Calculated properties

We ran r2SCAN on HSE06 geometries on the (Al_Mg–N_O) defect complex in magnesium oxide (MgO) (charge +1, spin 1/2, about C2v symmetry, nucleus: O with 1 Al at 1.99 Å and 5 Mg at 2.10 to 2.24 Å, 2.81 Å from the atom with the most spin, mean of 4 alike) (remark: in a test radical the isotropic part was over 25% off the all-electron value) and found that its ¹⁷O isotropic hyperfine coupling constant is -2.21 MHz and its ¹⁷O anisotropic hfi parameter (A∥ − a)/2 is -2.90 MHz. We ran PBEsol on HSE06 geometries on Sn on Hf's site next to interstitial Cu in monoclinic HfO2 (space group P21/c) (charge 0, spin 1/2, about C1 symmetry, nucleus: O with 1 Cu at 2.03 Å and 3 Hf at 2.12 to 2.18 Å, 2.58 Å from the atom with the most spin) (remark: this charge is never the stable one) and found that its ¹⁷O isotropic hyperfine coupling constant is -88.9 MHz, its ¹⁷O anisotropic hfi parameter (A∥ − a)/2 is -11.9 MHz, its nuclear quadrupole coupling constant of ¹⁷O is -2.53 MHz and its Voronoi spin population of the atom is 0.089 electrons. When Y on Al's site next to a vacancy of Al in α-Al2O3 (space group R-3c) (charge 0, spin 1/2, about C1 symmetry, nucleus: O with 3 Al at 1.87 to 1.98 Å, with the most spin) is calculated with r2SCAN on HSE06 geometries (remark: a lower, rearranged state exists; in a test radical the isotropic part was over 25% off the all-electron value), the ¹⁷O isotropic hyperfine coupling constant is -94.7 MHz and the ¹⁷O anisotropic hfi parameter (A∥ − a)/2 is -112 MHz. We ran r2SCAN on HSE06 geometries on a Ru_Zr center in monoclinic ZrO2 (space group P21/c, monoclinic) (charge +2, spin 1, about C1 symmetry, nucleus: O with 1 Ru at 2.01 Å and 3 Zr at 2.21 to 2.34 Å, 2.01 Å from the atom with the most spin) (remark: the ground state is unsure; in a test radical the isotropic part was over 25% off the all-electron value) and found that its ¹⁷O isotropic hyperfine coupling constant is -5.22 MHz and its ¹⁷O anisotropic hfi parameter (A∥ − a)/2 is 4.30 MHz. When Sc on Ge's site in rutile GeO2 (space group P42/mnm) (charge 0, spin 1/2, about Cs symmetry, nucleus: O with 2 Ge at 1.82 to 1.84 Å and 1 Sc at 2.02 Å, 2.86 Å from the atom with the most spin, mean of 2 alike) is calculated with r2SCAN on HSE06 geometries (remark: in a test radical the isotropic part was over 25% off the all-electron value), the ¹⁷O isotropic hyperfine coupling constant is -3.73 MHz and the ¹⁷O anisotropic hfi parameter (A∥ − a)/2 is -4.41 MHz. We ran DD-PBE0 on HSE06 geometries on Os on Sn's site in rutile SnO2 (space group P42/mnm) (charge +3, spin 1/2, about D2h symmetry, nucleus: O with 3 Sn at 2.05 to 2.08 Å, 3.61 Å from the atom with the most spin, mean of 4 alike) and found that its ¹⁷O isotropic hyperfine coupling constant is -0.96 MHz, its ¹⁷O anisotropic hfi parameter (A∥ − a)/2 is -0.83 MHz, its nuclear quadrupole coupling constant of ¹⁷O is 6.68 MHz and its Voronoi spin population of the atom is 0.003 electrons. When the (Si_Hf–V_O) defect complex in hafnium zirconium oxide (HfZrO4) (space group Pc, monoclinic) (polar orthorhombic phase, Hf and Zr in alternate (001) planes, charge -1, spin 1/2, on the O site with 2 Hf and 1 Zr at a mean 2.11 Å, about C1 symmetry, nucleus: O with 1 Si at 1.72 Å and 2 Zr at 2.09 to 2.22 Å, 1.72 Å from the atom with the most spin) is calculated with r2SCAN on HSE06 geometries (remark: in a test radical the isotropic part was over 25% off the all-electron value), the ¹⁷O isotropic hyperfine coupling constant is -10.9 MHz and the ¹⁷O anisotropic hfi parameter (A∥ − a)/2 is -3.76 MHz. We ran DD-PBE0 on HSE06 geometries on the (O_N–Si_B) defect complex in h-BN (space group P63/mmc, hexagonal) (at the measured lattice, charge +1, spin 1/2, about Cs symmetry, nucleus: O with 2 B at 1.47 Å and 1 Si at 1.75 Å, part of the defect, 1.75 Å from the atom with the most spin) and found that its ¹⁷O isotropic hyperfine coupling constant is -74.2 MHz, its ¹⁷O anisotropic hfi parameter (A∥ − a)/2 is -10.4 MHz, its nuclear quadrupole coupling constant of ¹⁷O is 4.96 MHz and its Voronoi spin population of the atom is 0.072 electrons. When the (Ga_In–O_i) defect complex in bixbyite In2O3 (space group Ia-3, cubic) (charge +1, spin 1/2, on the In site with 6 O at a mean 2.19 Å, about C1 symmetry, nucleus: O with 1 O at 1.32 Å, 1 Ga at 2.01 Å and 1 In at 2.43 Å, part of the defect and with the most spin) is calculated with r2SCAN on HSE06 geometries (remark: in a test radical the isotropic part was over 25% off the all-electron value), the ¹⁷O isotropic hyperfine coupling constant is -72.6 MHz and the ¹⁷O anisotropic hfi parameter (A∥ − a)/2 is -93.0 MHz. We ran r2SCAN on HSE06 geometries on the (Ag_Zn–H_i) defect complex in zinc oxide (ZnO) (charge +1, spin 1/2, about Cs symmetry, nucleus: O with 3 Zn at 2.01 Å and 1 Ag at 2.17 Å, 2.17 Å from the atom with the most spin) (remark: sensitive to the k-mesh; in a test radical the isotropic part was over 25% off the all-electron value) and found that its ¹⁷O isotropic hyperfine coupling constant is -59.0 MHz and its ¹⁷O anisotropic hfi parameter (A∥ − a)/2 is -35.0 MHz. We ran PBEsol on HSE06 geometries on the (Si_Hf–Y_Hf) defect complex in zircon-type HfSiO4 (charge -2, spin 1/2, about C1 symmetry, nucleus: O with 1 Si at 1.60 Å and 1 Hf at 2.13 Å, 2.48 Å from the atom with the most spin) and found that its ¹⁷O isotropic hyperfine coupling constant is -73.5 MHz, its ¹⁷O anisotropic hfi parameter (A∥ − a)/2 is -6.56 MHz, its nuclear quadrupole coupling constant of ¹⁷O is -2.31 MHz and its Voronoi spin population of the atom is 0.059 electrons. We ran HSE06 on an Os_Ti center in tetragonal TiSrO3 (charge +2, spin 1, about C1 symmetry, nucleus: O with 1 Os at 1.96 Å, 1 Ti at 1.98 Å and 2 Sr at 2.74 to 2.75 Å, 1.96 Å from the atom with the most spin) (remark: some of the distortion may be the host's own) and found that its ¹⁷O isotropic hyperfine coupling constant is -1.91 MHz, its ¹⁷O anisotropic hfi parameter (A∥ − a)/2 is 4.61 MHz, its nuclear quadrupole coupling constant of ¹⁷O is -4.46 MHz, its electric field gradient asymmetry parameter is 0.02, its Voronoi spin population of the atom is 0.114 electrons and its net s-electron spin within the atom's projector augmented-wave sphere is 0.001 electrons. When the (Ge_Ga–N_O) defect complex in beta-Ga2O3 (space group C2/m, monoclinic) (charge +1, spin 1/2, on the Ga site with 4 O at a mean 1.84 Å and the O site with 3 Ga at a mean 1.87 Å, about C1 symmetry, nucleus: O with 3 Ga at 1.84 to 1.94 Å, 2.93 Å from the atom with the most spin) is calculated with r2SCAN on HSE06 geometries (remark: in a test radical the isotropic part was over 25% off the all-electron value), the ¹⁷O isotropic hyperfine coupling constant is -5.85 MHz and the ¹⁷O anisotropic hfi parameter (A∥ − a)/2 is -6.02 MHz.